| Crystal | Space group | System | Functional | Computed energy band gap [eV] |
|---|---|---|---|---|
| hexagonal MoN2Ti | No. 187 | pressure: 4 GPa | HSE06 | 0.00 |
| orthorhombic CoLaMn | No. 74 | - | PBEsol | 0.00 |